DFT results

Crystal  Space group  Case  Method  Remark  r_min(N–Nb), charge state q = +1 [Å]  Δr(N) from the lattice site, q = +1 [Å]  r_min(N–Nb), charge state q = 0 [Å]  Δr(N) from the lattice site, q = 0 [Å]  r_min(N–Nb), charge state q = -1 [Å]  Δr(N) from the lattice site, q = -1 [Å]
distorted-rutile NbO₂  I4₁/a, #88  nitrogen at the oxygen position (N_O), on the 16f site with 3 Nb neighbours at a mean 2.08 Å  DFT (r2SCAN)  this charge state isn't settled  1.90  0.06  1.95  0.22  1.90  0.09